gaseous InH(OiPr), name: hydrido(isopropoxo)indium by G0W0@ωB97X-D3(BJ)//ωB97X-D3(BJ) (remark: not checked against measurements) -> binding energy of occupied level 7, counted from the highest, with levels of like energy grouped 12.7 eV, binding energy of occupied level 8, counted from the highest, with levels of like energy grouped 13.7 eV, binding energy of occupied level 9, counted from the highest, with levels of like energy grouped 13.9 eV, binding energy of occupied level 10, counted from the highest, with levels of like energy grouped 14.6 eV, binding energy of occupied level 11, counted from the highest, with levels of like energy grouped 15.2 eV, binding energy of occupied level 12, counted from the highest, with levels of like energy grouped 15.9 eV
free-standing (100) slab of polar orthorhombic (Pca21) Hf0.5Zr0.5O2 with 6 cation layers, polar axis ∥ c, Hf–Zr alternating planes, 1×2 cell, bare, 1 Be on Hf and 1 V_O per 51 Å² cell, dopants at the outermost cation layer of the lower-vacuum-level face (as found before doping) by LDA on r2SCAN+rVV10 geometries (remark: the same calculation in r2SCAN+rVV10 missed its lab check; the doped film is only metastable with the dopants in the middle; includes a rearrangement of a face with the dopants in the middle) -> Be segregation energy from the middle of the slab, negative values favourable -2.921 eV per Be
TaC (space group Fm-3m, no. 225), unsupported Ø 1.04 nm nanowire with [110] axial orientation, made, modeled as a periodic Ta12C12 cell of 24 atoms by PBEsol + non-self-consistent spin-orbit coupling on rescaled r2SCAN geometries -> DOS at EF 0.555 states/(eV atom)
wurtzite AlN (space group P63mc, no. 186), W_{Al}, net charge -1, S = 2 spin state, roughly Cs-symmetric by DD-PBE0 on HSE06 geometries (remark: sensitive to the k-mesh) -> total spin population on the Al atoms 0.61 electrons, total spin population on the N atoms 0.90 electrons, total spin population on the W atoms 2.48 electrons
cubic Y2O3 (space group Ia-3), Al on Y's site next to F on O's site, charge 0, C1 symmetry, atom: the defect's F, with 3 Y and 1 O as neighbours by r2SCAN -> largest wavenumber from the one-atom partial Hessian (rest of the lattice frozen) 398 cm^-1, single-atom vibrational frequency along the axis of intermediate stiffness with all other atoms frozen 273 cm^-1, lowest vibrational wavenumber from the single-atom partial Hessian (all other atoms frozen) 205 cm^-1
Si-N cleavage reaction in the SiN_x wet etch by aqueous H3PO4 (model cluster Si(OH)3-NHSi(OH)3), 3 extra explicit H2O, [etchant] = 1 M, associative pathway by ωB97M-V/C-PCM//B3LYP-D4 (remark: this method missed its lab check; in ωB97M-V/SMD it lies below a neighboring minimum, so is no barrier from that side) -> relative free energy of the second transition structure (H transfer) at 25 °C, with the sum of the isolated reactants set to zero 13.6 kJ mol⁻¹
Si(100)(2×1)-Br, one Br atop each dimer atom, etch step (*Si)2(*SiBr)SiBr + F(g) → (*Si)2SiBrF + *SiBr• (F• breaking the Si-Si dimer bond), simulation cell with a 1.18 nm² cross-section parallel to the surface by HSE06-D3(BJ)//r2SCAN+rVV10 (remark: not checked against measurements; other bonds change too) -> reaction energy from the separated reactants to the product -3.02 eV
(W, N) co-doped rutile TiO2 with 1 W replacing Ti and 2 N replacing O in 16 formula units, most favourable arrangement found, vanishing stress tensor, Fmm2 by DD-PBE0 on r2SCAN+rVV10 geometries (remark: not checked against measurements) -> calculated energy band gap 2.80 eV
O2* → 2 O* on PF3-precovered Ru(0001) (2.9 PF3/nm²), 1.02 nm² of surface per periodic cell by r2SCAN+rVV10//rev-vdW-DF2 (remark: not checked against measurements; an adsorbed state may be short-lived) -> ΔrE for separately adsorbed species -4.07 eV
H interstitial in amorphous In-Hf-Zn-O (In:Hf:Zn = 3:1:2), Δμ = 0 relative to ½H2, EF = CBM, sample 5 with 145 atoms by HSE06 (relaxed in HSE06) (remark: a learned potential made the glass; the activation energy is too high, to judge by measurements on In-Ga-Zn oxides) -> formation plus migration energy for long-range diffusion, from the lowest-energy site, charge state +1 0.58 eV
reaction RuCp2* → Ru(cyclo[CCHCHCHCH])(Cp)* + H* on Al/Ru-terminated RuAl(110) by harmonic transition-state theory on r2SCAN+rVV10//rev-vdW-DF2 (remark: the same calculation in rev-vdW-DF2 missed its lab check on barriers; an adsorbate's ring lies on the surface, and has nearly left its metal; the slab's lower magnetic state isn't used) -> log10 kb (s⁻¹ per site, unit coverages) at 300 °C -7.5
amorphous In-Ga-Zn-O (In:Ga:Zn = 1:3:2), O atom (bonded to 1 In and 2 Ga; 3.65 Å from the defect) at an O vacancy with one H 3.6 Å away (charge -1; as H on metal; the missing O was bonded to 1 Ga and 3 Zn; the metals nearest to the vacant site are Zn at 1.2 Å, Ga at 1.6 Å, Zn at 2.4 Å, Ga at 3.0 Å and Ga at 3.5 Å) by r2SCAN (remark: not checked against measurements; a learned potential made the glass; metals trap two of the electrons, and in HSE06 such forms are almost never as stable as charge +1; without the cell's charged background, about 0.2 eV higher per unit of positive charge; with the core hole its sign may differ) -> initial-state O 1s core-level shift (CLS) from the mean O binding energy in the defect-free film 0.22 eV, initial-state O 1s core-level binding energy shift relative to the same atom in the defect-free structure 0.19 eV
Si vacancy near the SiO2/SiC (4H) interface on the polar faces, structure model 3, SiO2/4H-SiC(0001) (Si face) interface 1, site in the 4H-SiC 3.2 Å from the interface, 4 C neighbours by HISS (remark: one site in one model; a metastable level in HSE06; the defect moves or rebonds away from this site; the same calculation in HSE06 missed its lab check) -> defect level (+1/-1) above EV of 4H-SiC 1.96 eV
gas-phase dissociation MnCp(C2Me2)(CO)⁺ → MnCp(CO) + MeC≡CMe⁺, C2Me2: 2-butyne by ωB97M-V//ωB97X-D3(BJ) (remark: not checked against measurements; a ground state's spin is unsure) -> ΔE_diss(0 K) 3.95 eV
NbAl3 (space group I4/mmm, no. 139), D0₂₂ type, tensile loading along [001] superimposed on 4 GPa hydrostatic pressure held fixed, remaining stresses relaxed, stress and strain referred to the pressurized reference state by r2SCAN (remark: not checked against measurements; in r2SCAN an instability sets in before the peak) -> ideal tensile strength (first maximum of the true stress) 37.1 GPa, engineering strain at the peak of the tensile stress–strain curve 25 %
TiN/o-Hf0.5Zr0.5O2/TiN stack in short circuit ((001)-oriented Pca2_1 film, N-terminated (111) electrodes), 8 cation planes thick, ordered alloy, rock-salt TiN strained to fit the film, abrupt single-domain model, polarization counted from cubic fluorite, with 1/2 O removed for each outermost cation at its top interface by TASK on r2SCAN+rVV10 geometries (remark: not checked against measurements; an electrode reconstructed) -> ΦBn(P↑) − ΦBn(P↓), averaged over both interfaces -0.84 eV
the gas-phase ligand exchange WH2Cl4 + AlH3 → WH3Cl3 + AlH2Cl by collision theory for hard spheres 5 Å across (remark: not checked against measurements; no saddle was found, and the real rate may be far lower) -> log10 of an upper limit on the rate constant (cm³ molecule⁻¹ s⁻¹) at 100 °C in the high-pressure limit -9.4, log10 of an upper limit on the rate constant (cm³ molecule⁻¹ s⁻¹) at 200 °C in the high-pressure limit -9.3, log10 of an upper limit on the rate constant (cm³ molecule⁻¹ s⁻¹) at 300 °C in the high-pressure limit -9.3, log10 of an upper limit on the rate constant (cm³ molecule⁻¹ s⁻¹) at 400 °C in the high-pressure limit -9.2
clean Pt(111) single-crystal surface, ordered monolayer of the phosphonic acid C2H7O3P (R-PO(OH)2 → RPO3H* + ½ H2, R = ethyl) by r2SCAN+rVV10 on rev-vdW-DF2 geometries (remark: not checked against measurements; a small difference, which magnifies errors) -> differential reaction energy per molecule from 3.75 to 4.28 molecules/nm² (negative = favorable) -0.9 eV
bare Co(0001), Ge atom (in GeH3; bonded to 3 H, and to 3 Co of the surface) of the adsorbed product of the step GeH4 → GeH3* + H*, coverage 1.19 per nm² by r2SCAN ΔSCF on r2SCAN+rVV10 geometries (remark: not checked against measurements; a 3p hole stands in for the 3d one; the product may have lower forms) -> shift in Ge 3d5/2 core ionisation energy (binding energy plus adsorbate-free surface work function) relative to germanium attached to 4 H in GeH4 gas -2.70 eV, initial-state Ge 3d5/2 binding energy shift (vs. Ge bound to 4 H in gaseous GeH4, work function of the adsorbate-free surface added) 0.87 eV, final-state (FS) term of the Ge 3d5/2 CLS (ref. Ge bound to 4 H in GeH4 gas, adsorbate-free surface WF added) -3.57 eV
bare monoclinic HfO2(001), Cl atom (bonded to Si; one of 2 alike) of intact adsorbed SiCl4, coverage 0.95 per nm² by r2SCAN ΔSCF on r2SCAN+rVV10 geometries (remark: its lab check passed, but had no case like this; the surface is metastable, as it has a lower form; at best metastable, as a reacted form is lower) -> Cl 2p3/2 BE (vs. E_vac of the adsorbate-free surface, one-point calibration to experiment) 203.20 eV
bixbyite In2O3 (space group Ia-3, no. 206), Te_{O}, N↑ − N↓ equivalent to 1 μB at q = +3 and 0 μB at q = +2, higher-lying local minimum at q = +3 by HSE06 (remark: it has rearranged away from the named sites; one charge is never the lowest (negative U); such energies were too low in their lab check) -> vertical emission energy for radiative electron capture at charge state +3 0.78 eV
monoclinic ZrO2, Zr_{i}, N↑ − N↓ equivalent to 0 μB at q = +2 and 1 μB at q = +1 by HISS (remark: a lower electronic state was found; such values missed their lab check) -> vertical emission energy for radiative electron capture at charge state +2 0.69 eV, vertical photoionization energy for electron emission from charge state +1 2.24 eV
interstitial O near the interface of amorphous SiO2 on amorphous InGaZnO4, 1.2 Å into the amorphous InGaZnO4 from interface 1, bonded to 1 In + 1 O at charge +2, bonded to 2 Ga + 1 In at charge -2 by HISS (remark: one site in one model; a metastable level in HSE06; not converged with the cell's size; the same calculation in HSE06 missed its lab check) -> E(-1/-2) − EV, with EV of amorphous InGaZnO4 1.93 eV
amorphous ZrSiO4, reaction Zr-O + NH3 → Zr-NH2 + H-O of one molecule with one Zr-O bond, at one 1.93 Å bond picked for a low transition state and for a low product, with the attacked Zr bonded to 7 O, and the leaving O to 2 Zr at an angle of 116° to the bond by rev-vdW-DF2 on r2SCAN+rVV10 geometries (remark: barely checked against measurements; a learned potential made the glass; other bonds change too; probably about 0.2 eV too low, to judge by coupled cluster on molecules; the search is unsure in glasses with a metal; the attacked bond doesn't fully break) -> TS energy (relative to the isolated molecule and bare glass) 0.24 eV, activation barrier ΔE‡ referenced to the molecule's most stable precursor state at the bond 0.82 eV
Al(N(CH3)2)2(hfac) adsorbed on Al/Cu-terminated η2-CuAl(001) (axes b < c < a), hfac: hexafluoroacetylacetonate by detailed balance with unit sticking on optB88-vdW//rev-vdW-DF2 (remark: the same calculation in rev-vdW-DF2 missed its lab check on binding energies) -> log10(kd/s⁻¹) for desorption at 200 °C -21.8, log10(kd/s⁻¹) for desorption at 300 °C -14.2, log10(kd/s⁻¹) for desorption at 400 °C -9.0
amorphous Ga-Zn oxide (Ga:Zn = 1:5), H atom (neighbours Ga at 1.58 Å (which has 3 O), Zn at 1.76 Å (3 O); nearest O at 2.44 and 2.60 Å) at an O vacancy holding one H (charge 0; as H on metal; the missing O was bonded to 2 Ga and 1 Zn; nearest metals Ga at 1.8 Å, Ga at 1.8 Å, Zn at 1.9 Å, Zn at 3.3 Å and Zn at 3.4 Å) by HSE06 on r2SCAN geometries (remark: not checked against measurements; a learned potential made the glass; it may ionize in a larger cell; this form is never the stable one in HSE06) -> ¹H isotropic hyperfine coupling constant 98 MHz, A_min(¹H) (hyperfine principal value of smallest magnitude) 93.0 MHz, middle eigenvalue of the ¹H hyperfine matrix (ordered by magnitude) 94.0 MHz, largest-magnitude eigenvalue of the ¹H hyperfine matrix 108 MHz
amorphous Y2Si2O7, reaction Si-O + NH3 → Si-NH2 + H-O of one molecule with one Si-O bond, at one 1.64 Å bond picked as typical, with the attacked Si bonded to 4 O, and the leaving O to 1 Si and 2 Y at angles of 121° and 128° to the bond by transition-state theory on r2SCAN+rVV10 (remark: not checked against measurements; a learned potential made the glass; other bonds change too; may be several orders of magnitude too high; the search is unsure in glasses with a metal; the highest of 4 saddles; the H passes by way of another atom; rough, as the saddle's unstable mode wasn't resolved; a higher saddle may lie on the way; no tunnelling or back reaction) -> lg r at 25 °C (reaction frequency r per bond in s⁻¹, gas uptake equilibrated at 1 bar) -37.9
NH2/NH-terminated β-Si3N4(0001) (6.0 NH2/nm², 6.0 NH/nm²), etch step (*N)2Si(OH)2 + H2O(g) + H2O(g) → (*N)Si(OH)3 + *NH + H2O(g) (H2O breaking the Si-N back bond, with a second H2O as the proton's relay; once the site has reacted with 1 H2O; the site also has a dative bond to *NH2), computational cell spanning 1.50 nm² in the surface plane by HSE06-D3(BJ)//r2SCAN+rVV10 with a ωB97M-V cluster correction (remark: not checked against measurements; includes the relief of any strain from the step before; other bonds change too) -> reaction energy ΔEr (free reactants → free products) -1.03 eV, energy change on forming the adsorbed products from the separated reactants -1.74 eV
gaseous Al(OiPr)2, name: diisopropoxoaluminium by binary-encounter-Bethe (BEB) theory on G0W0 levels//ωB97X-D3(BJ) (remark: this method missed its lab check) -> peak value of the total electron ionisation cross-section Q_ion 24.1 Å²
amorphous In-Ga-Zn-O (In:Ga:Zn = 1:2:1), O atom (bonded to 1 In, 1 Ga and 1 Zn; 3.29 Å from the defect) at interstitial H (charge +1; as a hydroxyl; nearest metals Ga at 2.3 Å, In at 2.6 Å, Ga at 2.8 Å, Ga at 2.8 Å and Ga at 2.9 Å) by r2SCAN (remark: not checked against measurements; a learned potential made the glass; without the cell's charged background, about 0.2 eV higher per unit of positive charge; with the core hole its sign may differ) -> initial-state O 1s core-level shift (CLS) from the mean O binding energy in the defect-free film -0.01 eV, initial-state O 1s core-level binding energy shift relative to the same atom in the defect-free structure 0.14 eV
cyclo[C(CH2CH3)CH2CH2CH2CH] adsorbed on Al-terminated Ni2Al3(10-11) by r2SCAN+rVV10//rev-vdW-DF2 (remark: the same calculation in rev-vdW-DF2 missed its lab check on binding energies) -> Gibbs adsorption energy within the harmonic approximation at 200 °C and 10 Pa -0.26 eV, Gibbs adsorption energy within the harmonic approximation at 300 °C and 10 Pa 0.02 eV, Gibbs adsorption energy within the harmonic approximation at 400 °C and 10 Pa 0.30 eV
Zn(C2H5)2* → Zn(C2H5)* + C2H5* step on acac-precovered Ir(111) (3.1 acac nm⁻²), 1.61 nm² cell, acac: acetylacetonate by harmonic transition-state theory on RPBE//rev-vdW-DF2 (remark: it may split as it lands; the layer has a lower arrangement that the search missed; the layer rearranges into a higher form than its reference, and a lower one may exist; the search may have missed a lower arrangement of the layer; getting through the layer probably has a higher barrier; may be too fast, as any rise to the separated fragments isn't counted; the reactant is unbound in this method, so this means little) -> log₁₀ of the forward rate constant kf (s⁻¹) at 200 °C -12.7, log₁₀ of the forward rate constant kf (s⁻¹) at 300 °C -8.6, log₁₀ of the forward rate constant kf (s⁻¹) at 400 °C -5.8